DFT results

InSbF6 [R-3] | DD-RSH-CAM with spin-orbit coupling | theoretical excess of the least direct gap over the band gap by DD-RSH-CAM 0.32 eV
Ca₂Sn₃O₈ [C2/m, No. 12] | r²SCAN | electronic permittivity by r2SCAN 3.44
Ca₂In₂SeS₄ [P3̄m1, No. 164] | r2SCAN+rVV10 | lattice thermal conductivity in r2SCAN with dispersion forces at 300 K in the best direction 9.9 W/(m K)
ZnTeO₄ [P2₁/c, No. 14] | HSE | theoretical band gap 2.5 eV
alpha-magnesium pyrovanadate | the Bethe-Salpeter equation (on r2SCAN's bands, from G0W0's gap) | theoretical photon energy of the first bright exciton (counted from G0W0's gap) 3.93 eV
manganese orthotitanate [Pnma, No. 62] | r2SCAN+U (remark: without scattering by spins) | lattice thermal conductivity along a at 300 K by the Boltzmann equation in r2SCAN+U 1.38 W/(m K) | lattice thermal conductivity along b at 300 K by the Boltzmann equation in r2SCAN+U 2.74 W/(m K) | lattice thermal conductivity along c at 300 K by the Boltzmann equation in r2SCAN+U 2.57 W/(m K) | lattice thermal conductivity in its best direction at 300 K by the Boltzmann equation in r2SCAN+U 2.74 W/(m K) | mean lattice thermal conductivity with one isotope of each element at 300 K by the Boltzmann equation in r2SCAN+U 2.24 W/(m K)
CsErCdTe₃ [Cmcm, No. 63] | r2SCAN+rVV10 | bulk modulus 23 GPa
Y₃Cu₃Sb₄ [I4̄3d, No. 220] | r²SCAN | largest coupling of a shear thickness vibration 3.7 % | largest transverse coefficient e31,f of a clamped film 0.80 C/m² | largest harvesting figure e31,f²/ε 2.3 GPa
Zn₃Se₂S [Cc, No. 9] | r2SCAN+rVV10 | lattice thermal conductivity along a at 300 K by the Boltzmann equation in r2SCAN 15.38 W/(m K) | lattice thermal conductivity along b at 300 K by the Boltzmann equation in r2SCAN 14.17 W/(m K) | lattice thermal conductivity along c at 300 K by the Boltzmann equation in r2SCAN 15.95 W/(m K) | free path beyond which half of the heat is carried at 300 K by the Boltzmann equation in r2SCAN 274.3 nm | mean lattice thermal conductivity with one isotope of each element at 300 K by the Boltzmann equation in r2SCAN 15.67 W/(m K) | share of the heat-carrying phonons' scattering that is by four-phonon collisions at 300 K by the Boltzmann equation in r2SCAN 14.0 %
CaSiP₂ [I4̄2d, No. 122] | r2SCAN with independent particles and HSE06's gap | spread of the onset of absorption between polarisations 0.03 eV | electronic permittivity by independent particles 8.57 | limiting solar efficiency of a film 500 nm thick 6.2 % | absorption coefficient at 589 nm 0.00 per μm
MoRu₇ [P6̄m2, No. 187] | r²SCAN | shear modulus 196 GPa | Young's modulus 490 GPa
CdZnS₂ [P4̄m2, No. 115] | HSE | theoretical band gap 2.6 eV